formula & space group & case & method & remark & E_f [eV] \\
\hline
InGa3Al2N6 & C222 & neutral In-on-Ga antisite (site 2 of 2), 24-atom cell, from the pure elements & DFT-PBEsol & - & 1.55 \\
SnCu2AgSe4 & I-42m & neutral v_Sn center, 32-atom simulation cell, with respect to the elemental phases & BEEF-vdW & doubtful: it includes the strain energy of another functional's geometry & 2.64 \\
CuMgSb & Cmc21 & neutral Mg_Sb center, 24-atom simulation cell, with respect to the elemental phases & SevenNet-l3i5 (machine-learned potential) & - & 0.73 \\
NbTi5Si6 & Immm & neutral Si vacancy (site 1 of 3), 24-atom cell, from the pure elements & DFT-r2SCAN & - & 1.79 \\
FeF2 & Pa-3 & neutral F vacancy, 24-atom cell, F-rich & DFT-PBEsol & - & 4.65 \\
RbGeF2Cl & P21/m & neutral Rb vacancy, 40-atom cell, from the pure elements & DFT-PBEsol & - & 4.38 \\
NiIn2GeO6 & R3 & neutral Ni-on-Ge antisite, 40-atom cell, from the pure elements & DFT-r2SCAN & - & 2.77 \\
YPb2SbO6 & C2/m & neutral Sb vacancy, 40-atom cell, from the pure elements & DFT-HSE06 & doubtful: it includes the strain energy of another functional's geometry & 11.30 \\
La2AuGe & P4/mmm & neutral Ge vacancy, 32-atom cell, from the pure elements & MACE-MPA-0 (machine-learned potential) & - & 1.02 \\
Al3Ga4ZnSr2 & P-4m2 & neutral Al_Ga center (site 1 of 3), 30-atom simulation cell, with respect to the elemental phases & WC & doubtful: it includes the strain energy of another functional's geometry & 0.26 \\
Sn2Hf2S3Se5 & P3m1 & neutral Hf_i center, 36-atom simulation cell, with respect to the elemental phases & DFT (LDA) & doubtful: it includes the strain energy of another functional's geometry & -3.15 \\
MoAs & P3m1 & neutral As interstitial, 36-atom cell, As-rich & r2SCAN+D3(BJ) & - & 5.60 \\
PtRh6Mn & Pmmm & neutral H_i center, 32-atom simulation cell, with respect to the elemental phases & DFT-PBEsol & - & -0.01 \\
Cd2Mg2S3Se & Cmmm & neutral v_S center (next to 2 Cd and 4 Mg), 32-atom simulation cell, with respect to the elemental phases & DFT-PBEsol & - & 3.31 \\
BiSb2GaTe6 & P1 & neutral v_Sb center (site 1 of 2), 30-atom simulation cell, with respect to the elemental phases & r2SCAN+D3(BJ) & - & 1.22 \\
YScSe2 & P4/mmm & neutral Sc-on-Se antisite (next to 4 Sc and 2 Y), 32-atom cell, from the pure elements & DFT-r2SCAN & doubtful & 5.40 \\
Cd2Mg2S3Te & R3m & neutral v_S center (next to 3 Cd and 1 Mg), 32-atom simulation cell, with respect to the elemental phases & DFT-HSE06 & doubtful: it includes the strain energy of another functional's geometry & 3.58 \\
Al7Ba2Ge & P-4m2 & neutral v_Ge center, 40-atom simulation cell, with respect to the elemental phases & DFT-r2SCAN & - & 1.15 \\
RhSrAs & P63/mmc & neutral As_i center, 24-atom simulation cell, with respect to the elemental phases & DFT-HSE06 & doubtful: it includes the strain energy of another functional's geometry & -0.01 \\
Sc3O & P63/mcm & neutral v_Sc center, 24-atom cell, Sc-rich growth conditions & DFT-PBEsol & - & 2.30 \\
W5V4 & I4/mmm & neutral W_V center, 27-atom cell, W-rich growth conditions & DFT (LDA) & doubtful: it includes the strain energy of another functional's geometry & -0.41 \\
TiHf3SSe7 & P3m1 & neutral v_Se center (site 2 of 7), 36-atom simulation cell, with respect to the elemental phases & rVV10 & - & 3.44 \\
BaY2O4 & Fd-3m & neutral Ba vacancy, 28-atom cell, from the pure elements & r2SCAN+D3(BJ) & - & 9.42 \\
Al2GaInP4 & I-4 & neutral In_i center, 32-atom simulation cell, with respect to the elemental phases & TM & doubtful: it includes the strain energy of another functional's geometry & 4.41 \\